Computed values

compound & symmetry & theory & remark & net magnetic moment μ [μB/atom] \\
\hline
Sc4In2O9 & P-3c1, trigonal & r2SCAN+rVV10 & - & 0.00 \\
Y4TeS2 & R-3m & r2SCAN+rVV10 & the magnetic order is undecided & 0.03 \\
platinum monosulfide & R-3m, rhombohedral & optB86b-vdW & - & 0.00 \\
Y2In3 & Fdd2, orthorhombic & r²SCAN & - & 0.00 \\
BaNi4O8 & R-3m, rhombohedral & r2SCAN+U & - & 0.00 \\
Na3Ag & Pmmn, orthorhombic & r²SCAN & - & 0.00 \\
AgInTeSe & Cc, monoclinic & r2SCAN+rVV10 & - & 0.00 \\
AcNiZn2 & Pnma & r²SCAN & - & 0.00 \\
Lu5Si3 & P6_3/mcm, hexagonal & r²SCAN & - & 0.00 \\
Ti5Re4Al & P4/m, tetragonal & r²SCAN & - & 0.00 \\
Ti2PbC & P63/mmc & r²SCAN & - & 0.00 \\
VZnAl2 & I4/mmm, tetragonal & r²SCAN & - & 0.24 \\
ThCuPO & P4/nmm & r2SCAN+rVV10 & - & 0.00 \\
Ba3RhO5 & Immm, orthorhombic & r²SCAN & the magnetic order is undecided & 0.11 \\
LaPt2B & P6_222, hexagonal & r²SCAN & - & 0.00 \\
MnNbCl6 & P-31c, trigonal & r2SCAN+U & the magnetic order is undecided & 0.75 \\
GaTiO3 & P-31m, trigonal & r²SCAN & - & 0.00 \\
AgZnGaSe3 & Cc, monoclinic & r²SCAN & - & 0.00 \\
cubic Na3SbSe4 & I-43m & HSEsol & - & 0.00 \\
NaSbTeO6 & P-31c & r²SCAN & - & 0.00 \\
YPt3Ge & P4mm, tetragonal & r2SCAN+rVV10 & - & 0.00 \\
HgCd3S4 & P-43m, cubic & r2SCAN+rVV10 & - & 0.00 \\
Ag2GeTeS2 & Cmc2_1, orthorhombic & r2SCAN+rVV10 & - & 0.00 \\
AgCuNiSnO4 & P2/m, monoclinic & r²SCAN & - & 0.00 \\